Computed values

monoclinic Ba2CuMn2F14 in C2/c, no. 15, (3 1 0) facet by r2SCAN+U -> specific surface energy 0.28 J/m2